PBEsol+D3 gives γ′-GaSe [R-3m] (under biaxial strain of -3% in the (0001) plane) an energy relative to the unstrained cell of 16.77 meV/atom and a mean in-plane stress, positive in tension of -3.882 GPa.
vdW-DF3-opt1 predicts that Ba3GaO (barium gallium oxide) [Pm-3m] has a volume of 30.7 Å³ per atom.
r2SCAN meta-GGA predicts that CuTi2As3 (copper titanium arsenide) [P-4m2] (lattice fixed to that of CuHf2As3) has a density of states within about 0.2 eV of the Fermi level of 0.535 states/eV per atom.
rVV10 gives HgGaBr4 (mercury gallium bromide) [P-1] an energy of formation of -0.92 eV per atom.
B3LYP predicts that ordered Mg0.5Cd0.5S [P-4m2] (under biaxial strain of -1.2% in the (001) plane) has a theoretical band gap of 3.44 eV.
PBE0 predicts that ordered Na0.5Li0.5AuF4 [C2/m] (under biaxial strain of +3.6% in the (001) plane) has a lowest optical phonon at the zone centre (negative if imaginary) of -115.4 cm⁻¹.
RPA@r2SCAN gives PtCdAg2 [P4mm] an energy of formation of -0.13 eV per atom.
DFT-LDA gives Al2CTe [I-42d] a volume of 18.0 Å³ per atom.